{"formula": "Q³ α-cristobalite SiO2(101) surface (4.9 SiOH nm⁻²)", "case": "band of the antisymmetric C-H stretch of CH3 bonded to Si (6 modes per cell) at the reacting site before the step O-SiMe3* + InMe3 → O-InMe2* + SiMe4 (earlier: SiMe3(NMe2) binds at O-H and loses NMe2 as HNMe2), cell covering 1.6 square nanometres", "xc": "PBEsol", "remark": "such values missed their lab check in r2SCAN+rVV10", "intensity-weighted average harmonic wavenumber [cm-1]": 3036}